In2PSb (space group I-42d) by DFT-PBEsol (remark: without LO-TO splitting) => highest zone-center phonon 307 cm-1
intermetallic TiTaWAl (space group F-43m, No. 216) by EAM (force field) (remark: without LO-TO splitting) => highest zone-center phonon 270 cm-1
intermetallic CoCu (space group P4/nmm, No. 129) by DFT-PBEsol (remark: without LO-TO splitting) => highest zone-center phonon 284 cm-1
ordered Hf0.5Ti1.5BiP (space group P3m1, No. 156) by MACE-MPA-0 (machine-learned potential) (remark: without LO-TO splitting) => highest zone-center phonon 362 cm-1
Hf6 P1 Si2 (space group P-62m, No. 189) by PET-OMat-S (machine-learned potential) (remark: without LO-TO splitting) => highest zone-center phonon 386 cm-1
intermetallic PdZn5 (space group P-62m, No. 189) by DFT-PBEsol (remark: without LO-TO splitting) => highest zone-center phonon 228 cm-1
lanthanum gallium aluminum germanide La2GaAl2Ge (space group P-6m2, No. 187) by PET-OMAD-S (machine-learned potential) (remark: without LO-TO splitting) => highest zone-center phonon 332 cm-1
Br2 Lu1 S2 Sc1 (space group Pmm2, No. 25) by rVV10 (remark: without LO-TO splitting) => highest zone-center phonon 324 cm-1